## an O vacancy with added S near the interface of amorphous HfO2 on amorphous In2O3, 2.4 Å into the amorphous In2O3 from interface 1
r²SCAN results
remark: one site in one model; shallow levels aren't counted; the passivant doesn't stay bonded at the defect; a nearby site is lower; a lower state of another sort isn't counted; includes a wider rearrangement of the stack; a more oxidized form may be more stable
stable charge across the gap of amorphous In2O3: 6 e